compound	symmetry	system	method	result
ZnBe4S5	Cmc21	temperature: 300, bands: hse06, carriers: holes, doping: 19	strained cells' stresses (r2SCAN)	longitudinal modulus, as AMSET was given it 172 GPa
CuTiS₂	No. 6	-	r2SCAN+rVV10	largest atomic moment 0.78 μB; magnetisation 0.18 T; size of the spin polarisation at Fermi level 99 %; lead of parallel spins over the best other order 8.3 meV per magnetic atom
Ra3SnSe3S	R3m	-	r2SCAN+rVV10	formation energy -1.8 eV/atom
Li₂AuPSe₄	No. 82	-	r2SCAN	magnetic moment 0.0 μB/atom